{"formula": "AuRuNb6", "sg": "Pm-3, no. 200", "xc": "r2SCAN", "color coordinate L*": 86, "CIELAB red-green coordinate a*": 0.00, "colour coordinate b*": 2, "CIELAB chroma C*": 2}
{"formula": "CoSn-type PbRh", "xc": "r2SCAN", "color coordinate L*": 81, "CIELAB red-green coordinate a*": -2, "colour coordinate b*": 10, "CIELAB chroma C*": 10}
{"formula": "ScZr2InB", "sg": "P4/mmm", "xc": "r2SCAN", "color coordinate L*": 77, "CIELAB red-green coordinate a*": 1, "colour coordinate b*": -5, "CIELAB chroma C*": 5}
{"formula": "IrMoZr2", "sg": "Fm-3m, no. 225", "xc": "r2SCAN", "color coordinate L*": 77, "CIELAB red-green coordinate a*": 5, "colour coordinate b*": -5, "CIELAB chroma C*": 7}
{"formula": "ScMg3Cu8", "sg": "R3m", "xc": "r2SCAN", "color coordinate L*": 86, "CIELAB red-green coordinate a*": 1, "colour coordinate b*": 8, "CIELAB chroma C*": 8}
{"formula": "Mg5Si3", "sg": "I4/mcm, no. 140", "xc": "r2SCAN", "color coordinate L*": 79, "CIELAB red-green coordinate a*": 3, "colour coordinate b*": -6, "CIELAB chroma C*": 7}
{"formula": "Mo3TiN4", "sg": "Pm-3m, no. 221", "xc": "r2SCAN", "color coordinate L*": 90, "CIELAB red-green coordinate a*": -1, "colour coordinate b*": 5, "CIELAB chroma C*": 5}
{"formula": "AlGaCu", "sg": "F-43m, no. 216", "xc": "r2SCAN", "color coordinate L*": 72, "CIELAB red-green coordinate a*": 5, "colour coordinate b*": -24, "CIELAB chroma C*": 24}
{"formula": "Cu6ScY5", "sg": "Immm, no. 71", "xc": "r2SCAN", "color coordinate L*": 70, "CIELAB red-green coordinate a*": 0.00, "colour coordinate b*": 9, "CIELAB chroma C*": 9}
{"formula": "Ga2Ni6Sm3", "sg": "Im-3m, no. 229", "xc": "r2SCAN", "color coordinate L*": 85, "CIELAB red-green coordinate a*": -2, "colour coordinate b*": 14, "CIELAB chroma C*": 14}
{"formula": "Ti3Se2", "sg": "I4/mmm, no. 139", "xc": "r2SCAN+rVV10", "color coordinate L*": 69, "CIELAB red-green coordinate a*": 3, "colour coordinate b*": 1, "CIELAB chroma C*": 3}
{"formula": "Ir3RuZr4", "sg": "I4/mmm, no. 139", "xc": "r2SCAN", "color coordinate L*": 75, "CIELAB red-green coordinate a*": 4, "colour coordinate b*": 4, "CIELAB chroma C*": 6}
{"formula": "PtAu4", "sg": "Cmmm", "xc": "r2SCAN", "color coordinate L*": 80, "CIELAB red-green coordinate a*": 1, "colour coordinate b*": 5, "CIELAB chroma C*": 5}
{"formula": "ZnAg3Mg2Sc2", "sg": "P-4m2, no. 115", "xc": "r2SCAN", "color coordinate L*": 75, "CIELAB red-green coordinate a*": 4, "colour coordinate b*": 8, "CIELAB chroma C*": 9}
{"formula": "TaBe3", "sg": "R-3m", "xc": "r2SCAN", "color coordinate L*": 76, "CIELAB red-green coordinate a*": 3, "colour coordinate b*": 3, "CIELAB chroma C*": 4}
{"formula": "Rh6MoMg", "sg": "P4/mmm, no. 123", "xc": "r2SCAN", "color coordinate L*": 88, "CIELAB red-green coordinate a*": 1, "colour coordinate b*": -1, "CIELAB chroma C*": 1}
{"formula": "MoSi2-type ZnTi2", "sg": "I4/mmm, no. 139", "xc": "r2SCAN", "color coordinate L*": 81, "CIELAB red-green coordinate a*": 0.00, "colour coordinate b*": 6, "CIELAB chroma C*": 6}
{"formula": "Zn5Ag2Pd", "sg": "I4/mmm, no. 139", "xc": "r2SCAN", "color coordinate L*": 85, "CIELAB red-green coordinate a*": 1, "colour coordinate b*": 5, "CIELAB chroma C*": 5}
{"formula": "Zn4FeTi5", "sg": "P4/mmm, no. 123", "xc": "r2SCAN", "color coordinate L*": 78, "CIELAB red-green coordinate a*": 0.00, "colour coordinate b*": 4, "CIELAB chroma C*": 4}
{"formula": "AlNbNi2", "sg": "P6_3/mmc, no. 194", "xc": "r2SCAN", "color coordinate L*": 81, "CIELAB red-green coordinate a*": -1, "colour coordinate b*": 4, "CIELAB chroma C*": 4}
{"formula": "Al2FeY", "sg": "Cmcm, no. 63", "xc": "r2SCAN", "color coordinate L*": 78, "CIELAB red-green coordinate a*": -1, "colour coordinate b*": 0.00, "CIELAB chroma C*": 1}
{"formula": "AuSr2Sb2", "sg": "C2/m, no. 12", "xc": "r2SCAN+rVV10", "color coordinate L*": 72, "CIELAB red-green coordinate a*": -3, "colour coordinate b*": 2, "CIELAB chroma C*": 4}
{"formula": "Ca2CuAu6", "sg": "P-3m1", "xc": "r2SCAN", "color coordinate L*": 84, "CIELAB red-green coordinate a*": 3, "colour coordinate b*": 7, "CIELAB chroma C*": 8}
{"formula": "Zr2ScYSb2", "sg": "I4mm, no. 107", "xc": "r2SCAN", "color coordinate L*": 71, "CIELAB red-green coordinate a*": 3, "colour coordinate b*": 3, "CIELAB chroma C*": 4}